DFT results

Q: What does rev-vdW-DF2 give for AlMeCl2 adsorbed on bare Ru(0001) (coverage 0.99 per nm², intact) (remark: at best metastable, as a reacted form is lower in r2SCAN+rVV10)?
A: The length of the shortest adsorbate-to-surface Al-Ru bond is 2.54 angstrom.